Computed values

Task: estimate the MACE-MPA-0 (machine-learned potential) result for PtNiGeSi (space group Pmc2₁).
Answer: lowest optical phonon at the zone centre (negative if imaginary) 76.12 cm⁻¹